lone Ru adatom on 3% biaxially compressed Cu(110) / RPBE (remark: not checked against measurements; the adatom is metastable, as it's lower once it enters or rearranges the surface) / adatom migration barrier for hopping in the most favorable direction 0.353 eV / hopping diffusion barrier along the second easiest direction 1.773 eV / adatom–surface atom exchange barrier, Eex 0.168 eV